TiCoPt (space group Cmcm) by r2SCAN -> ⟨μ_spin(Co)⟩ including induced moments 0.86 μ_B
Li5VO(PO4)2 (space group Ibam, #72) by r²SCAN+U -> ⟨μ_spin(V)⟩ including induced moments 2 μ_B
Cs2CuPdCl6 (space group I4/mmm) by r2SCAN -> ⟨μ_spin(Pd)⟩ including induced moments 0.45 μ_B
RbMnHP3O10 (space group C2/c, #15) by r²SCAN+U -> ⟨μ_spin(Mn)⟩ including induced moments 4 μ_B
LuCoSi (space group Pnma, #62) by r2SCAN (remark: With all its spins parallel, the crystal lies 19 meV per spin above this order in r2SCAN, which is far less than in the model. So its spins don't follow the model, and none of these values can be relied on) -> ⟨μ_spin(Co)⟩ including induced moments 0.59 μ_B
LiCa3FeO6 (space group R-3c, #167) by r²SCAN+U -> ⟨μ_spin(Fe)⟩ including induced moments 3 μ_B
Ca7RhN6 (space group Ibam, #72) by r2SCAN -> ⟨μ_spin(Rh)⟩ including induced moments 2.58 μ_B
Li4NiWO6 (space group C2, #5) by r²SCAN+U -> ⟨μ_spin(Ni)⟩ including induced moments 2 μ_B